DFT-PBE gives orthorhombic MnIrB4 in #25 a bulk modulus K of 286 GPa. PET-MAD-S 1.6 (machine-learned potential) gives the (100) surface plane of orthorhombic In2TeS in #31 (d_slab = 8.5 Å) a surface energy of 0.43 J m-2. DFT-PBE gives the Al_{Si} defect in cubic PtPdSi in #216 (1/8 substitution) a substitutional energy of -0.37 eV. DFT-PBE gives the neutral v_{Si} defect in Mn5Si3-type Nb5Si3 (in the niobium-rich limit, using a cell of 32 atoms) an E_f of 2.19 eV.